{"compound": "bare W(110)", "system": "bis(acetylacetonato)dioxomolybdenum adsorbed on a full inhibitor layer of (dimethylamino)trimethylsilane (bound by SiMe3(NMe2) → SiC5H14N* + ½ H2; 2.0 per nm²), less one molecule per cell,, 1.48 nm² cell", "method": "r2SCAN+rVV10", "remark": "not checked against measurements", "molecular adsorption energy (negative if bound) [eV]": -5.60}
{"compound": "amorphous Al2O3 film surface with an areal OH density of 7.2/nm²", "system": "H2 adsorbed on a full inhibitor layer of 1-octanethiol (bound by OctSH + OH* → C8H17S* + H2O; 4.5 per nm²), 1.11 nm² surface unit cell", "method": "HSE06-D3(BJ)//r2SCAN+rVV10", "remark": "r2SCAN+rVV10 missed its lab check on layers' densities and losses; one patch of a glass that a learned potential made; the slab has a lower form", "molecular adsorption energy (negative if bound) [eV]": -0.06}
{"compound": "amorphous HfO2 film surface with an areal OH density of 6.7/nm²", "system": "tris(methylcyclopentadienyl)yttrium adsorbed on a full inhibitor layer of (dimethylamino)trimethylsilane (bound by SiMe3(NMe2) + H* → SiC3H9* + C2H7N; 2.5 per nm²), 1.19 nm² surface unit cell", "method": "ωB97M-V//r2SCAN+rVV10", "remark": "not checked against measurements; one patch of a glass that a learned potential made", "molecular adsorption energy (negative if bound) [eV]": -1.08}
{"compound": "bare (0001) face of ruthenium", "system": "trihydrido(trimethylamine)aluminium adsorbed on a full inhibitor layer of (dimethylamino)trimethylsilane (bound by SiMe3(NMe2) → SiC5H14N* + ½ H2; 1.9 per nm²), less one molecule per cell,, 1.57 nm² surface unit cell", "method": "rev-vdW-DF2//r2SCAN+rVV10", "remark": "not checked against measurements", "molecular adsorption energy (negative if bound) [eV]": -3.40}
{"compound": "(2×1)-reconstructed Si(100) with each dimer capped by one NH2 and one H (NH2 groups all on the same side of the row)", "system": "HfCl4 adsorbed on a full inhibitor layer of butanethiol (bound by BuSH + NH2* → C4H9S* + NH3; 3.4 per nm²), less one molecule per cell,, 1.18 nm² surface unit cell", "method": "ωB97M-V//r2SCAN+rVV10", "remark": "not checked against measurements", "molecular adsorption energy (negative if bound) [eV]": -1.64}
{"compound": "bare (100) face of TiN", "system": "H2 adsorbed on a full inhibitor layer of trimethoxy(phenyl)silane (bound by SiPh(OMe)3 → SiC8H11O2* + CH3O*; 1.1 per nm²), 1.78 nm² surface unit cell", "method": "r2SCAN+rVV10", "remark": "this method missed its lab check on layers' densities and losses", "molecular adsorption energy (negative if bound) [eV]": -0.17}
{"compound": "amorphous SiO2 with 4.1 OH per nm²", "system": "tricarbonyl(trimethylenemethane)ruthenium adsorbed on a full inhibitor layer of benzoic acid (bound by PhCOOH + OH* → C7H5O2* + H2O; 3.4 per nm²), 1.45 nm² cell", "method": "ωB97M-V//r2SCAN+rVV10", "remark": "not checked against measurements; one patch of a glass that a learned potential made; the slab has a lower form", "molecular adsorption energy (negative if bound) [eV]": -0.70}
{"compound": "bare Cu(111)", "system": "tetrakis(dimethylamido)hafnium adsorbed on a full inhibitor layer of 1,3-diisopropylimidazol-2-ylidene (bound by IiPr → IiPr*; 1.3 per nm²), 1.48 nm² cell", "method": "r2SCAN+rVV10", "remark": "not checked against measurements", "molecular adsorption energy (negative if bound) [eV]": -0.92}
{"compound": "OH-terminated hexagonal La2O3(0001) at a coverage of 10.0 OH nm⁻²", "system": "HfCl4 adsorbed on a full inhibitor layer of butanethiol (bound by BuSH + OH* → C4H9S* + H2O; 5.8 per nm²), less one molecule per cell,, 1.20 nm² surface unit cell", "method": "HSE06-D3(BJ)//r2SCAN+rVV10", "remark": "not checked against measurements; the slab has a lower form; the surface has many forms, and lower ones may exist", "molecular adsorption energy (negative if bound) [eV]": -0.66}
{"compound": "hydroxylated wurtzite ZnO(0001), with 5.6 bridging OH per nm²", "system": "MoOCl4 adsorbed, 1.08 nm² cell", "method": "rev-vdW-DF2//r2SCAN+rVV10", "remark": "not checked against measurements; a lower, reacted state exists; includes a rearrangement of the surface; the polar slab has an unscreened field", "molecular adsorption energy (negative if bound) [eV]": -3.16}
{"compound": "clean (010) surface of orthorhombic NiSi (Pnma, b < a and b < c)", "system": "bis(cyclopentadienyl)ruthenium adsorbed, 1.13 nm² surface unit cell", "method": "rev-vdW-DF2//r2SCAN+rVV10", "remark": "not checked against measurements; the adsorbed molecule has a nearly broken bond; the slab has a lower form", "molecular adsorption energy (negative if bound) [eV]": -1.97}
{"compound": "amorphous TiO2 with 4.1 OH nm⁻² after the reaction O-H* + MoOCl4 → O-MoOCl3* + HCl", "system": "H2 adsorbed, 1.46 nm² surface unit cell", "method": "ωB97M-V//r2SCAN+rVV10", "remark": "not checked against measurements; one patch of a glass that a learned potential made", "molecular adsorption energy (negative if bound) [eV]": -0.08}
{"compound": "hydroxylated monoclinic ZrO2(-111) facet bearing 4.5 bridging OH groups per square nanometer", "system": "tetrakis(dimethylamido)zirconium adsorbed on a full inhibitor layer of acetylacetone (enol) (bound by Hacac + OH* → C5H7O2* + H2O; 3.0 per nm²), 1.33 nm² surface unit cell", "method": "rev-vdW-DF2//r2SCAN+rVV10", "remark": "not checked against measurements", "molecular adsorption energy (negative if bound) [eV]": -0.55}
{"compound": "bare Mo(110)", "system": "Mo(CO)6 adsorbed on a full inhibitor layer of butyltrihydroxysilane (bound by Si(nBu)(OH)3 → SiC4H11O3* + ½ H2; 5.2 per nm²), 1.54 nm² cell", "method": "optB88-vdW//r2SCAN+rVV10", "remark": "not checked against measurements; the reference layer relaxed to a lower form", "molecular adsorption energy (negative if bound) [eV]": -0.54}
{"compound": "β-Si3N4(0001) with 6.0 Cl and 6.0 NH per nm²", "system": "bis(ethylcyclopentadienyl)ruthenium adsorbed, 1.50 nm² cell", "method": "optB88-vdW//r2SCAN+rVV10", "remark": "not checked against measurements", "molecular adsorption energy (negative if bound) [eV]": -0.78}
{"compound": "disordered RuO2 layer on Ru(0001), with 3.8 OH per nm² (a model of ruthenium's native oxide)", "system": "bis(ethylcyclopentadienyl)ruthenium adsorbed on a full inhibitor layer of aniline (bound by aniline + OH* → C6H6N* + H2O; 3.8 per nm²), less one molecule per cell,, 1.57 nm² cell", "method": "r2SCAN+rVV10", "remark": "not checked against measurements; one patch of a glass that a learned potential made", "molecular adsorption energy (negative if bound) [eV]": -1.28}